compound; space group; case; method; near-EF spin polarization [%]; net spin magnetization integrated over the cell [μ_B]; highest spin magnetic moment among all atomic sites [μ_B]
CaCu5-type LaNi5; P6/mmm, no. 191; Zn-on-Ni substitution (6-fold site), 3.33% Zn substitution; DFT-PBEsol; -20.66; 6.025; 0.265